Calculated properties

the study of doping limits (r2SCAN+rVV10, against HSE06's band edges) gives Cu2MgSiS4 in Pmn21 an n-type doping limit below the CBM of 2.044 eV and an E_pin(p-type) − E_VBM of 0.14 eV.
the study of doping limits (r2SCAN, against HSE06's band edges) gives Ba2Bi2O5 in P21/c, No. 14 an n-type doping limit below the CBM of 0.25 eV and an E_pin(p-type) − E_VBM of 0.85 eV.
the study of doping limits (r2SCAN, against HSE06's band edges) gives bixbyite-type Pr2O3 an n-type doping limit below the CBM of 0.11 eV and an E_pin(p-type) − E_VBM of 0.77 eV.
the study of doping limits (r2SCAN+rVV10, against HSE06's band edges) gives AgAsS in Pnma, No. 62 an n-type doping limit below the CBM of 0.14 eV and an E_pin(p-type) − E_VBM of -0.87 eV.